Computed values

Sr2ZrSe4 in P-62m, no. 189 was studied in r2SCAN, where its crystallographic density D_x equals 5.00 g/cc, its energy above the lowest-energy combination of other phases equals 52 meV per atom and its cohesive energy equals 4.75 eV/atom.
Zn2Ga3Ge5 in Pmma, no. 51 was studied in r2SCAN, where its crystallographic density D_x equals 5.92 g/cc, its energy above the lowest-energy combination of other phases equals 63 meV per atom, its cohesive energy equals 3.02 eV/atom and its electronic DOS g(E_F) equals 0.18 per eV per atom.
Mn2Ti3N5 in R-3m, no. 166 was studied in r2SCAN+U, where its crystallographic density D_x equals 5.32 g/cc, its energy above the lowest-energy combination of other phases equals -11 meV per atom and its electronic DOS g(E_F) equals 0.16 per eV per atom.
Within r2SCAN, SrSnO in C2/m is found to have a crystallographic density D_x of 5.30 g/cc, an energy above the lowest-energy combination of other phases of 82 meV per atom, a cohesive energy of 4.53 eV/atom and an electronic DOS g(E_F) of 0.11 per eV per atom.
Within r2SCAN, NbWCo2 in Pbcm is found to have a crystallographic density D_x of 11.62 g/cc, an energy above the lowest-energy combination of other phases of 58 meV per atom, a cohesive energy of 5.97 eV/atom and an electronic DOS g(E_F) of 0.56 per eV per atom.
Within r2SCAN+U+rVV10, Bi2VO4 in P-1 is found to have a crystallographic density D_x of 7.78 g/cc, an energy above the lowest-energy combination of other phases of 49 meV per atom and an electronic DOS g(E_F) of 0.05 per eV per atom.
Within r2SCAN, SrFe4Si2P2 in I4/mmm, no. 139 is found to have a crystallographic density D_x of 5.64 g/cc, an energy above the lowest-energy combination of other phases of 47 meV per atom, a cohesive energy of 4.58 eV/atom and an electronic DOS g(E_F) of 0.28 per eV per atom.
ZrSe2S in P2_1/m, no. 11 was studied in r2SCAN+rVV10, where its crystallographic density D_x equals 5.08 g/cc, its energy above the lowest-energy combination of other phases equals 40 meV per atom and its cohesive energy equals 4.91 eV/atom.
Bi2GeSe4 in R-3m, no. 166 was studied in r2SCAN+D4, where its crystallographic density D_x equals 6.98 g/cc and its energy above the lowest-energy combination of other phases equals 28 meV per atom.
W3O8 in P-1 was studied in r2SCAN+U, where its crystallographic density D_x equals 6.60 g/cc and its energy above the lowest-energy combination of other phases equals 77 meV per atom.
Within r2SCAN+rVV10, Ag2MnV3Se2S6 in R3m, no. 160 is found to have a crystallographic density D_x of 4.79 g/cc, an energy above the lowest-energy combination of other phases of 57 meV per atom, a cohesive energy of 4.27 eV/atom and an electronic DOS g(E_F) of 0.39 per eV per atom.
Within r2SCAN, SrNi4Si in Pnma, no. 62 is found to have a crystallographic density D_x of 6.54 g/cc, an energy above the lowest-energy combination of other phases of 24 meV per atom, a cohesive energy of 4.49 eV/atom and an electronic DOS g(E_F) of 0.60 per eV per atom.